First-principles data

One impact of a neutral 50 eV Ar atom on reconstructed a-Al₂O₃ surface with F (incident along the normal, aimed at a point 0.1 Å from the highest atom, which is F, on a line that passes 0.07 Å from F 1.3 Å above the top and 0.98 Å from Al at the top, slab at 0 K) was studied in r2SCAN molecular dynamics (remark: one trajectory, not a mean; a learned potential made the glass), where its final kinetic energy of the remaining atoms after 402 fs equals 10.05 eV, its increase in potential energy at the end of the 402 fs run equals 12.64 eV and its cumulative energy removed by heat-bath damping at the end of the run (t = 402 fs) equals 26.62 eV. One impact of a neutral 50 eV Ar atom on rearranged form of amorphous Si3N4 with NH2 and NH (incident at 75° from the normal, on a line that passes 0.93 Å from H 0.8 Å below the top and 1.55 Å from N 1.4 Å below the top, slab at 0 K) was studied in r2SCAN molecular dynamics (remark: one trajectory, not a mean; a learned potential made the glass), where its final kinetic energy of the remaining atoms after 197 fs equals 3.64 eV, its increase in potential energy at the end of the 197 fs run equals 3.02 eV and its cumulative energy removed by heat-bath damping at the end of the run (t = 197 fs) equals 1.82 eV. Within r2SCAN molecular dynamics, one impact of a neutral 25 eV Ar atom on clean Cu(100) surface (incident along the normal, aimed at a point 0.1 Å from the highest Cu atom, on a line that passes 0.10 Å from Cu at the top and 1.69 Å from Cu 1.8 Å below the top, slab at 0 K) (remark: one trajectory, not a mean) is found to have a final kinetic energy of the remaining atoms after 537 fs of 3.28 eV, an increase in potential energy at the end of the 537 fs run of 5.31 eV and a cumulative energy removed by heat-bath damping at the end of the run (t = 537 fs) of 13.64 eV.